First-principles data

bare Cu(111), surface Cu atom (bonded to 9 Cu, and to W of the adsorbate; level with the adsorbate-free surface's top heavy atom) beside reacted W(CO)6 (split into C5O5W (on Cu) and CO (on Cu)), coverage 1.14 per nm²; RPBE ΔSCF on r2SCAN+rVV10 geometries (remark: its lab check passed, but had no case like this; other products may be lower); Cu 2p3/2 binding energy (referenced to the Fermi level, calibrated to one measured line): 932.68 eV; ΔBE(Cu 2p3/2) vs. the substrate peak: -0.13 eV